First-principles data

Q: What does DFT (r2SCAN) give for Ge(Sb) in Pt4Pd3Sb (space group C2/m) (substitution level 1/4) (remark: doubtful: the average over energy may be far from the value at the Fermi level itself, and can even change the other way)?
A: The DOS near EF (about ±0.4 eV) is 0.929 states/eV per atom.

Task: estimate the BEEF-vdW result for Hf(Zr) in ZrIrPtZn (space group I-4m2) (substitution level 1/8).
Answer: DOS near EF (about ±0.4 eV) 0.331 states/eV per atom

Q: What does HISS give for Vac(V)^{0} in V2ZnN (space group P63/mmc) (32-site supercell)?
A: The DOS near EF (about ±0.4 eV) is 0.401 states/eV per atom.

Task: estimate the r2SCAN+SOC result for Mg2Ag3In (space group Cmmm).
Answer: DOS near EF (about ±0.4 eV) 0.210 states/eV per atom

Q: What does DFT (PBEsol) give for C14 Laves phase LuRe2?
A: The DOS near EF (about ±0.4 eV) is 0.711 states/eV per atom.

Q: What does AM05 give for a neutral Ga vacancy (site 1 of 3) in Sr3Ag2Ga7 (space group C2/m) (36-atom cell)?
A: The DOS near EF (about ±0.4 eV) is 0.416 states/eV per atom.

Task: estimate the hybrid DFT (HSE06) result for Mg(Ti) in TiV3 (space group Fm-3m) (substitution level 1/8).
Answer: DOS near EF (about ±0.4 eV) 1.186 states/eV per atom

Task: estimate the r2SCAN+D3(BJ)-ATM result for V(Sr)^{0} (17-fold site) in Sr3Ag8In3 (space group C2/m) (28-site supercell).
Answer: DOS near EF (about ±0.4 eV) 0.410 states/eV per atom